Crystal & Symmetry & System & Theory & V/N [Å3/atom] \\
\hline
tetragonal RuPt$_3$ & P4/nmm & P = 5 GPa & DFT-PBEsol & 14.4 \\